Computed values

[r²SCAN0] Al6SbAs5 in Cm, No. 8: atomic volume = 24.4 Å³/atom